zirconium disulfide (ZrS2), two-dimensional crystal; DFT-LDA; electron affinity: 5.55 eV
Mo1 O6 Te1, two-dimensional crystal; DFT (PBEsol) (remark: doubtful); electron affinity: 7.91 eV
Mo1 Se4 W1, two-dimensional crystal; PBE+SOC; electron affinity: 3.66 eV
S1 Se1 Ti1, two-dimensional crystal, using the HfSSe cell parameters; r2SCAN meta-GGA (remark: doubtful); electron affinity: 5.51 eV
Al1 N2 P1, two-dimensional crystal; DFT (PBE); electron affinity: 4.39 eV
Ga1 Sb1 Sn1 Te4, two-dimensional crystal; DFT (PBE) (remark: doubtful); electron affinity: 4.68 eV
Ba1 C1 S1 Si1, two-dimensional crystal, using the PbSiCS cell parameters; rev-vdW-DF2 (remark: doubtful); electron affinity: 4.95 eV
Bi1 Ge1 Sb1 Te4, two-dimensional crystal; DFT (PBEsol) (remark: doubtful); electron affinity: 4.15 eV
Ga1 In1 S2, two-dimensional crystal, isotropic in-plane strain of -0.5%; optB86b-vdW (remark: doubtful); electron affinity: 4.69 eV
NiIBr, sheet, +4% biaxial strain in its plane; HSEsol (remark: doubtful); electron affinity: 3.95 eV
hafnium nitride iodide (HfNI), two-dimensional crystal, isotropic in-plane strain of -1%; DFT (PBEsol); electron affinity: 4.00 eV
Pt1 Se8 Sn1 Zr2, two-dimensional crystal; HSE06@PBE (remark: doubtful: the k-points may have missed a band edge, or a crossing of bands); electron affinity: 4.88 eV